Simulation summary

r2SCAN+rVV10 gives monoclinic K2Ag2CaCl6 in C2/m a mean atoms-in-molecules (AIM) basin volume for K of 22.2 Å³, a mean atoms-in-molecules (AIM) basin volume for Ag of 23.1 Å³, a mean atoms-in-molecules (AIM) basin volume for Ca of 13.0 Å³ and a mean atoms-in-molecules (AIM) basin volume for Cl of 33.3 Å³.
r2SCAN+rVV10 gives monoclinic MnPdTe4 in C2/m a mean atoms-in-molecules (AIM) basin volume for Mn of 12.6 Å³, a mean atoms-in-molecules (AIM) basin volume for Pd of 18.1 Å³ and a mean atoms-in-molecules (AIM) basin volume for Te of 30.4 Å³.